compound, symmetry, case, method, remark, surface energy [J m⁻²]
orthorhombic CuNi4O5(001) slab, "Pnnm, #58", -, r2SCAN+U, -, 1.0
tetragonal Zr2TiSi(101) slab, "P4_2/n, #86", -, r2SCAN, -, 1.8
orthorhombic sodium lanthanum titanate(100) slab, "Cmcm, #63", -, r2SCAN, -, 1.1
hexagonal gallium borate(20-21) slab, "P6_322, #182", -, r2SCAN, -, 1.1
Mn2Co2Ni2SnGe, P-4m2, (100) surface, r2SCAN, -, 1.6
rhombohedral V5Al2C3(10-11) slab, "R-3m, #166", -, r2SCAN, -, 2.5
orthorhombic FeNiP6(001) slab, "Pna2_1, #33", non-spin-polarized, r2SCAN, may be polar, 1.0
rhombohedral Zn2Sn5Te8(0001) slab, "R-3m, #166", -, r2SCAN, -, 0.1
orthorhombic Pd5Tl3(310) slab, "Cmcm, #63", -, r2SCAN, -, 1.0
trigonal Sr3AlHfTaO9(01-11) slab, "P3c1, #158", -, r2SCAN, -, 1.4
K3SbSe3, P213, (301) surface, r2SCAN+rVV10, -, 0.3
monoclinic In3AsTe3(10-1) slab, "Cm, #8", -, r2SCAN+rVV10, perhaps lowered by a distortion, 0.5
hexagonal LaMgCu(21-30) slab, "P-62m, #189", -, r2SCAN, -, 1.0
trigonal PdTe3(01-11) slab, "P-3m1, #164", -, r2SCAN+rVV10, -, 0.5
monoclinic HgScO2(201) slab, "C2/m, #12", -, r2SCAN, -, 0.6
YWO4, P-1, (11-1) surface, r2SCAN, -, 1.0
monoclinic Li4Sc3Zr7Ir8Cu3Sn6Sb4(102) slab, "Pm, #6", -, r2SCAN, may be polar, 1.6
LiMgPtAl, F-43m, (111) surface, r2SCAN, -, 1.0
tetragonal Mg2NiF6(100) slab, "P4_2/mnm, #136", -, r2SCAN, -, 0.9
tetragonal MgBeSi2P4(102) slab, "I-4, #82", -, r2SCAN, -, 1.0
monoclinic yttrium oxyorthogermanate(110) slab, "C2/c, #15", -, r2SCAN, -, 1.1
Ga2IrO6, Pnnm, (100) surface, r2SCAN, -, 0.8
tetragonal ordered HfRu2Sn0.5Ge0.5(100) slab, "P4/mmm, #123", -, r2SCAN, -, 2.2
Be4Te3Se, I-42m, (102) surface, r2SCAN+rVV10, -, 0.6
tetragonal Mg6Hf9N16(001) slab, "I-42m, #121", -, r2SCAN, -, 1.4
orthorhombic WCoB3(131) slab, "Cmcm, #63", non-spin-polarized, r2SCAN, -, 1.3
orthorhombic NaAlP2(001) slab, "P2_12_12_1, #19", -, r2SCAN, -, 0.3
monoclinic Ag47S24I(010) slab, "P2/m, #10", -, r2SCAN, -, 0.4
monoclinic RhIr3Si2(111) slab, "P2_1/m, #11", -, r2SCAN, -, 2.3
orthorhombic Na4Li3Ba8AgTe8F8(012) slab, "Pmm2, #25", -, r2SCAN+rVV10, -, 0.5
hexagonal Sc2Mg3Sn3(0001) slab, "P6_3/mcm, #193", -, r2SCAN, -, 0.8
Co3Ni2Pd, C2/m, (001) surface, r2SCAN, -, 1.6